First-principles data

According to r2SCAN on HSE06 geometries, Si on Hf's site next to Si on Hf's site in HfO2 [Pca21] (charge -1, spin 1/2, about C1 symmetry, nucleus: Hf with 7 O at 2.05 to 2.68 Å, 3.24 Å from the atom with the most spin) (remark: this charge is never the stable one; the electron may be partly the host's own; the isotropic part lacks core polarization) has an A_iso(¹⁷⁷Hf) of 12.5 MHz and a dipolar ¹⁷⁷Hf hyperfine coupling constant T (A∥ = a_iso + 2T) of 0.78 MHz.